Simulation summary

r2SCANh gives Ta3VO10 [Pm] (-1.5% biaxial strain in the (100) plane) a calculated Eg of 2.76 eV. PET-OMAD-S+D3(BJ) (machine-learned potential) predicts that a sheet of InS has a frequency of the lowest Γ-point optical mode (negative values denote imaginary frequencies) of 35.61 1/cm. GFN1-xTB (tight binding) predicts that Ga2AlAs3 (gallium aluminum arsenide) [Imm2] (ε = +3% along [010], all other strain components zero) has a strain energy per atom of 6.017 meV per atom and a uniaxial tensile stress (negative in compression) of 2.683 GPa. LAK predicts that a sheet of InSbSeTe2 has a calculated smallest direct gap of 1.070 eV. DFT-r2SCAN gives MgInAlO4 (magnesium indium aluminum oxide) [R3m] a hole effective mass mh* harmonically averaged over directions of 2.660 mₑ. DFT-r2SCAN gives FeSb2 (iron antimonide) [I4/mcm] (remark: not the ground state; doubtful: it includes the strain energy of another functional's geometry) a formation energy of 0.30 eV/atom. When FeSb2 (Pnnm) is measured, the formation enthalpy is -15.1 kJ/mol (298 K). DFT-PBE gives a nanosheet of Sn3S4Se2 (in-plane strain: +1.5%, biaxial) (remark: doubtful) an EA of 5.10 eV. PBE+D3(BJ) predicts that Zr2S3Se [R3m] has a calculated Eg of 0.00 eV. DFT-r2SCAN gives rutile TiO2 [P42/mnm] (+1% biaxial strain in the (001) plane) a strain energy per atom of 2.424 meV per atom and a mean in-plane stress (negative in compression) of 3.682 GPa. PET-MAD-S 1.6 (machine-learned potential) predicts that fcc Y has a compression modulus of 35 GPa. In the lab, Y (P63/mmc) shows a bulk modulus of 41 GPa (298 K). DFT-PBEsol predicts that ZrCo7Si8 [Pmmm] has a formation energy of -0.47 eV/atom. DFT-PBEsol predicts that Sn2Ge3 (tin germanide) [Cm] ((001) plane strained biaxially by +2.25%) has a V/N of 28.1 Å³/atom. PBE0@PBE gives Na5InSe2S2 [P2_1] (+0.5% strain applied along the [001] axis) a calculated smallest direct gap of 3.362 eV. DFT (LDA) predicts that Al2NP [P3m1] (applied [0001]–[1-100] shear of +2.25%) has a frequency of the lowest Γ-point optical mode (negative values denote imaginary frequencies) of 146.4 1/cm. DFT-r2SCAN gives Sn5Ge7 [C2] (+3% biaxial strain in the (010) plane) a lattice parameter a of 9.164 Å, a lattice parameter b of 8.795 Å, a c of 7.768 Å, a calculated density of 5.846 g/cm3, an average nearest-neighbour interatomic distance of 2.609 Å and a min. Sn–1NN distance of 2.687 Å. DFT-PBE predicts that AuCuMn2Sb2 (gold copper manganese antimonide) [Cm] (+1% strain applied along the [001] axis) has a maximum first-shell Mn–neighbour separation r_max of 3.284 Å and a mean transverse normal strain of -0.378 %.